Simulation summary

compound & symmetry & system & theory & density of states within about 0.4 eV of the Fermi level [states/eV per atom] \\
\hline
Zr2WTi2C5 & R3m & Ta substituting for Zr (site 1 of 2), 1 in 8 & HISS & 0.179 \\
RuPt2CuAl8 & P422, No. 89 & - & r²SCAN & 0.398 \\